DFT results

Formula & Space group & System & Method & Remark & Result & experimental value \\
\hline
ordered W$_{0.5}$Mo$_{0.5}$ & #65 & biaxially strained by +3% in the (010) plane & r2SCAN & - & DOS near E$_F$ (about ±0.2 eV) 0.495 states/eV per atom; ⟨v$_F$⟩ 8.304 10⁵ m/s & - \\
beta-GaSe & P63/mmc & +0.8% biaxial strain in the (0001) plane & PBE+D3(BJ) & - & unit cell dimension a 3.797 Å; cell parameter along the c axis 15.83 Å; crystal density 4.997 g/cm3; average nearest-neighbor distance 2.463 Å; min. Ga–1NN distance 2.444 Å; maximum first-shell bond length around gallium 2.483 Å & unstrained GaSe (hexagonal, P63/mmc): density = 5.03 g/cm³; unstrained GaSe (β, hexagonal, P63/mmc): a = 3.742, c = 15.919 Å \\
Ag$_3$BiO$_3$ (silver bismuth oxide) & #161 & - & mBJ & - & orientationally averaged effective hole mass (harmonic average) 1.319 m₀ & - \\
Ag-In compound AgIn & #123 & biaxially strained by +3% in the (110) plane & SevenNet-l3i5 (machine-learned potential) & doubtful: it relaxed to a cell whose proportions differ from the given one's by over 8% & E$_{strained}$ − E$_{unstrained}$ 4.108 meV/atom; mean in-plane stress (negative in compression) 1.032 GPa & - \\
Lu-Pr-Sn compound LuPrSn$_6$ & #123 & biaxially strained by -0.8% in the (001) plane & PBE & - & DOS near E$_F$ (about ±0.2 eV) 0.936 states/eV per atom; DOS spin polarization near E$_F$ 43.68 %; maximum spin magnetic moment on a single atom 2.090 μ_B; E$_{strained}$ − E$_{unstrained}$ 0.546 meV/atom; mean in-plane stress (negative in compression) -0.403 GPa & - \\
ordered Sn$_{0.5}$Si$_{0.5}$O$_2$ & #4 & ε$_{biax}$ = -1.5% in the (010) plane, all other strains zero & rigid-ion Morse (force field) & doubtful: it relaxed to a cell whose proportions differ from the given one's by over 8% & E$_{strained}$ − E$_{unstrained}$ 1.080 meV/atom; mean in-plane stress (negative in compression) -0.864 GPa & - \\
GaSbSnTe$_4$ & - & nanosheet & PBE & doubtful: the k-points may have missed a band edge, or a crossing of bands & ionisation energy 4.8 eV & - \\
Cu-Zr compound CuZr & #8 & biaxially strained by +1.5% in the (010) plane & PBEsol & - & average volume per atom 17 Å³ per atom & - \\
CN$_2$Nb$_3$ & #59 & - & PBEsol & doubtful: it includes the strain energy of another functional's geometry & E$_f$ -1.2 eV atom⁻¹ & - \\
ZrPtS$_4$ (zirconium platinum sulfide) & #10 & - & HSE06@PBE & doubtful: the step to a band edge, which was taken from another method's bands, may not hold here & calculated bandgap energy 1.2 eV & - \\
ZrN & P-6m2 & - & r2SCAN & doubtful: it includes the strain energy of another functional's geometry & relative energy E$_{rel}$ vs. the NiAs-type polymorph 50.55 meV/atom & - \\
B2 MnZn & #221 & - & AM05 & - & net magnetization 0.0 Bohr magnetons per atom & - \\